Calculated properties

Calculations on Al4Zn2Zr3 (C2/m) with DFT-r2SCAN yield a wavelength (dip in reflectance) of 440 nm and a reflectance (dip in reflectance) of 44 %.

With DFT-r2SCAN, we obtain for AcMg2Pt (Cmcm) a wavelength (dip in reflectance) of 610 nm and a reflectance (dip in reflectance) of 56 %.